[PET-OMAD-S (machine-learned potential)] NbRu2Al [Fm-3m], at 3 GPa: speed of sound (longitudinal, polycrystalline) = 6.643 km/s, shear sound speed (polycrystalline) = 3.715 km/s, θD from the mean sound velocity = 508.8 K
[PET-OMat-S (machine-learned potential)] Mo3Ti [Pm-3n]: speed of sound (longitudinal, polycrystalline) = 6.086 km/s, shear sound speed (polycrystalline) = 3.194 km/s, θD from the mean sound velocity = 421.8 K